Computed values

As1 Ni1 Ti1 [No. 62], temperature: 1600
functional: PET-MAD, by classical dynamics
average coefficient of linear thermal expansion between 300 K and 1600 K from MD simulations using a universal machine-learning potential: 14.8 ppm/°C